compound & space group & case & functional & remark & result \\
\hline
AuAg$_{4}$ & No. 139 & - & DFT-LDA & - & calculated band gap E$_{g}$ 0.0 eV \\
(101)-oriented LaRhAsF surface & No. 129 & 10.9 Å thin film & HISS & doubtful: the average over energy may be far from the value at the Fermi level itself, and can even change the other way & electronic DOS in a window of about ±0.2 eV centered on the Fermi energy 0.188 states/eV per atom \\
Hf2Co12Si7 & P-6 & neutral Hf vacancy (18-fold site), 42-atom cell, from the pure elements & DFT (r2SCAN) & doubtful: the cells may be in different spin or electronic states, so their differences needn't come from the stated change & defect formation enthalpy ΔH$_{f}$ 4.1 eV \\
iridium(IV) oxide & No. 136 & Na replacing Ir, sublattice concentration 1/8 & WC & doubtful: it includes the strain energy of another functional's geometry & energy of substitution 0.0 eV \\
YMn8Fe4 & Immm & - & AM05 & doubtful & electronic DOS in a window of about ±0.4 eV centered on the Fermi energy 1.383 states/eV per atom; spin polarization around the Fermi energy 4.45 %; maximum spin magnetic moment on a single atom 0.993 Bohr magnetons \\
CrPd$_{6}$Ru$_{2}$ & No. 71 & - & DFT (r2SCAN) & doubtful & electronic DOS in a window of about ±0.4 eV centered on the Fermi energy 0.872 states/eV per atom; spin polarization around the Fermi energy -14.56 %; maximum spin magnetic moment on a single atom 2.966 Bohr magnetons \\
(100)-oriented ordered Cd$_{0.8}$Hg$_{0.2}$O surface & No. 12 & 9.6 Å thin film & DFT (r2SCAN) & - & E$_{surf}$ 1.6 J m-2 \\
VRuGa & I4mm & Mo substituting for V, 1 in 9 & DFT (PBEsol) & - & energy of substitution 0.6 eV \\